First-principles data

When Sm3GaO6 (space group Cmc21) is calculated with r²SCAN, the static dielectric constant is 13.9.

We ran r²SCAN+rVV10 on barium calcium zinc arsenide (BaCaZnAs2) (space group Cmc21, no. 36) (remark: without LO-TO splitting) and found that its highest zone-center phonon is 255 cm-1.

When AlB2-type B2Hf (space group P6/mmm, no. 191) is calculated with HSE06+SOC, the undoped Seebeck coefficient (a, 300 K) is -10 μV/K, the undoped Seebeck coefficient (a, 600 K) is -20 μV/K, the undoped Seebeck coefficient (a, 900 K) is -29 μV/K, the undoped Seebeck coefficient (c, 300 K) is -10 μV/K, the undoped Seebeck coefficient (c, 600 K) is -20 μV/K and the undoped Seebeck coefficient (c, 900 K) is -30 μV/K.

We ran r²SCAN+SOC on mobile electrons in gallium bismuth arsenide (Ga8BiAs7) (space group F-43m, no. 216) (remark: The undoped crystal's own electrons and holes change the coefficient by 10 μV/K or more up to 10¹⁸ per cm³ at 300 K, up to 10¹⁸ at 600 K and up to 10¹⁹ at 900 K, and the second set's often at heavier doping and lower temperature too. Those values hang on the gap, and on giving electrons and holes the same relaxation time. r2SCAN can close a real gap) and found that its Seebeck coefficient at 300 K (doping 1e+18 per cm³) is -87 μV/K and its Seebeck coefficient at 300 K (doping 1e+19 per cm³) is -45 μV/K.

We ran r²SCAN on lanthanum bismuth oxide (LaBiO3) (space group R3c, no. 161) and found that its highest mode slope is -3.0 cm-1/GPa, its highest mode Gruneisen parameter is -0.22, its least Gruneisen parameter of modes from 50 cm-1 is -0.8 and its bulk modulus is 39 GPa.

We ran r²SCAN on B2FO4Sb (space group P32, no. 145) (T/K = 300) and found that its frequency below which heat is carried in 100 nm grains (50%) is 63 cm-1 and its frequency below which heat is carried in 100 nm grains (90%) is 356 cm-1.

When η-AuSn4 (space group Ccce, no. 68) is calculated with PBEsol+SOC, the plasma energy is 5.2 eV, the root mean square Fermi speed is 0.76 ×10⁶ m/s, the coupling weighted logarithmic mean phonon energy is 7.0 meV, the coupling weighted root mean square phonon energy is 9.4 meV, the lambda times mean square phonon energy is 63 meV² and the phonon energy below which half of lambda lies is 6.9 meV.

When Tb3FeAlS7 (space group P63) is calculated with r²SCAN, the mean on site force constant (Tb) is 117 N/m, the mean on site force constant (Fe) is 71 N/m, the mean on site force constant (Al) is 221 N/m and the mean on site force constant (S) is 126 N/m.

We ran r²SCAN+SOC on valence-band holes in barium magnesium oxide (BaMg2O3) (space group Immm, no. 71) and found that its Seebeck coefficient at 600 K (doping 1e+18 per cm³) is 680 μV/K, its Seebeck coefficient at 600 K (doping 1e+19 per cm³) is 483 μV/K, its Seebeck coefficient at 600 K (doping 1e+20 per cm³) is 298 μV/K and its Seebeck coefficient at 600 K (doping 1e+21 per cm³) is 178 μV/K.

When ZnAlSbTe (space group R3m) is calculated with r²SCAN, the refractive indices for light polarised (across c) is 2.993 and the refractive indices for light polarised (along c) is 3.024.

When the Co-Mn-Sn compound Co2MnSn (space group Fm-3m, no. 225) is calculated with r²SCAN, the mean linear thermal expansion at 300 K is 11.5 ppm/K, the mean linear thermal expansion from 300 to 1000 K is 12.6 ppm/K, the fully quasi harmonic thermal expansion at 300 K is 12.4 ppm/K, the electrons part of thermal expansion is 0.4 ppm/K, the mean Gruneisen parameter at 300 K is 1.92 and the thermal pressure at 300 K is 5.6 MPa/K.

When Al2H3O9P3 (space group P63/m, no. 176) (T/K = 300) is calculated with r²SCAN, the lattice thermal conductivity (a) is 2.8 W/(m K), the lattice thermal conductivity (b) is 2.8 W/(m K) and the lattice thermal conductivity (c) is 13 W/(m K).

When Zn3Mn9O16 (space group P-4m2) is calculated with r²SCAN+U and HSE06, the largest longitudinal e is 0.09 C/m², the largest longitudinal d is 0.6 pC/N, the largest shear d is 1.3 pC/N, the size of hydrostatic d is 0.0 pC/N, the largest longitudinal g is 6.4 mV m/N and the largest thickness coupling k2 is 0.0 %.

We ran r²SCAN on the Ag(3d) photoemission peak of Ag2S3Si (space group P21/c, no. 14) (reference: silver, in space group 225) and found that its binding energy from the valence band top is 367.52 eV, its binding energy shift is -0.78 eV, its initial state part of the shift is -1.79 eV and its screening part of the shift is 1.01 eV.

When calcium tin oxide (CaSn2O3) (space group Pnma, no. 62) is calculated with r²SCAN+rVV10 and r²SCAN, the strongest Raman line is 127 cm-1, the strongest Raman line percent of area is 18, the strongest Raman line efficiency is 700 ×10⁻⁹ per cm per sr, the total Raman efficiency is 3900 ×10⁻⁹ per cm per sr and the mean electronic permittivity is 5.55.

We ran r²SCAN+SOC on electrons in Sr4Hf3TiO12 (space group P-1) and found that its highest power factor over relaxation time (300 K) is 7.0 ×10¹⁰ W/(m K² s), its highest power factor over relaxation time (600 K) is 13 ×10¹⁰ W/(m K² s) and its highest power factor over relaxation time (900 K) is 19 ×10¹⁰ W/(m K² s).